Relaxed structures from a DFT study of the reaction HCO* → CH* + O* on Al/Co-terminated CoAl(110) precovered with 3.3 Al(CH3) per nm²

They can include metastable forms and reference structures, such as a clean host or a free molecule. Learned potentials proposed many of the starting structures, and made any amorphous part.

A slab (Al35C3Co32H9), relaxed in rev-vdW-DF2 with the first 32 atoms held:
79
Lattice="9.8332 0 0 -3.2777 9.2708 0 0 0 22.5" pbc="T T F"
Al 0 0 6
Co 2.458 0 6
Al 4.917 0 6
Co 7.375 0 6
Co -0.819 2.318 6
Al 1.639 2.318 6
Co 4.097 2.318 6
Al 6.555 2.318 6
Al -1.639 4.635 6
Co 0.819 4.635 6
Al 3.278 4.635 6
Co 5.736 4.635 6
Co -2.458 6.953 6
Al 0 6.953 6
Co 2.458 6.953 6
Al 4.917 6.953 6
Co 0.819 1.159 8.007
Al 3.278 1.159 8.007
Co 5.736 1.159 8.007
Al 8.194 1.159 8.007
Al 0 3.477 8.007
Co 2.458 3.477 8.007
Al 4.917 3.477 8.007
Co 7.375 3.477 8.007
Co -0.819 5.794 8.007
Al 1.639 5.794 8.007
Co 4.097 5.794 8.007
Al 6.555 5.794 8.007
Al -1.639 8.112 8.007
Co 0.819 8.112 8.007
Al 3.278 8.112 8.007
Co 5.736 8.112 8.007
Co 2.453 0.004 9.996
Al 4.905 0.004 10.016
Co -0.814 2.314 9.993
Al 1.642 2.322 10.016
Co 4.092 2.317 10.005
Al 6.545 2.324 10.015
Al -1.629 4.629 10.015
Co 0.819 4.629 10.006
Al 3.263 4.636 10.021
Co 5.732 4.644 9.994
Al 0.013 6.947 10.014
Co 2.471 6.955 9.997
Al 4.924 6.962 10.032
Co 7.365 6.954 10.01
Al -3.273 9.26 10.029
Co 4.102 9.262 10.004
Co -0.784 5.765 11.943
Co 0.826 8.114 11.938
Co 0.833 1.142 11.973
Co 5.719 1.198 11.989
Al 8.195 1.156 12
Co 2.422 3.469 11.956
Co 7.362 3.454 11.973
Co 4.103 5.841 11.971
Al 4.859 3.539 12.07
Al 6.607 5.738 12.083
Al -1.583 8.071 12.06
Co 5.752 8.096 12.129
Al 3.235 8.171 12.091
Al 3.275 1.154 12.186
Al -0.027 3.436 12.195
Al 1.663 5.803 12.158
Al 0.119 0.143 13.934
Al 6.557 2.348 13.891
Al 4.825 6.805 13.947
C 0.226 0.323 15.886
C 6.563 2.36 15.853
C 4.716 6.615 15.898
H 0.679 1.291 16.151
H 7.563 2.598 16.247
H 5.867 3.129 16.227
H 4.19 5.683 16.157
H 6.246 1.39 16.267
H -2.423 8.797 16.315
H 9.071 0.261 16.367
H 5.714 6.588 16.362
H 4.161 7.452 16.35
